First-principles data

Formula & Space group & Theory & Mean Bader basin volume (In) [Å³] & Mean Bader basin volume (Sn) [Å³] & Mean Bader basin volume (Bi) [Å³] \\
\hline
In$_2$Sn$_2$Bi & I4/mmm & r2SCAN+rVV10 & 25.5 & 27.3 & 32.0 \\